Crystal  Symmetry  Functional  Calculated band gap [eV]
MgSnP2  Ima2  PBE+D3  0.00